First-principles data

Task: estimate the r2SCAN result for the (011) face of Mo₃B [#63].
Answer: surface energy 3.03 J/m2

Task: estimate the r2SCAN result for the (11-20) face of Be₁₅Al₄O₂₁ [#157].
Answer: surface energy 1.40 J/m2

Q: What does r2SCAN give for iron tetrafluoride (FeF₄) [#141]?
A: The volume is 13.8 Å³/atom.

Task: estimate the r²SCAN+rVV10 result for SiTeSe [#12].
Answer: density 4.11 g/cm³, energy above competing phases 32 meV/atom and cohesive energy 3.60 eV/atom